DFT results

W2Nb2Se5Te3 in P3m1, +1% biaxial strain in the (0001) plane / rev-vdW-DF2 / strain normal to the (0001) plane: -0.322 %
rhombohedral Sb, -2% biaxial strain in the (0001) plane / PBEsol / strain normal to the (0001) plane: 2.275 %
beta-Nb2N, +1.2% biaxial strain in the (0001) plane / PBEsol / strain normal to the (0001) plane: -1.041 %
NiMoP2 in P-3m1, -0.8% biaxial strain in the (0001) plane / PBEsol / strain normal to the (0001) plane: 0.681 %
ZnS in P63mc, +3% biaxial strain in the (0001) plane / PBEsol / strain normal to the (0001) plane: -1.860 %
ordered Hg0.25Zn0.75S in P3m1, -0.75% biaxial strain in the (0001) plane / PBE / strain normal to the (0001) plane: 0.479 %
ordered Al1.5Ga0.5O3 in R-3, +1% biaxial strain in the (0001) plane / PBEsol / strain normal to the (0001) plane: -0.563 %
In8N5P3 in P3m1, +1.5% biaxial strain in the (0001) plane / PBE / strain normal to the (0001) plane: -1.132 %